orthorhombic CaCl2·H2O in Pnma was studied in r2SCAN+rVV10, where its Bader volume averaged over Ca sites equals 12.8 Å^3, its Bader volume averaged over O sites equals 15.1 Å^3, its Bader volume averaged over H sites equals 2.0 Å^3 and its Bader volume averaged over Cl sites equals 28.7 Å^3.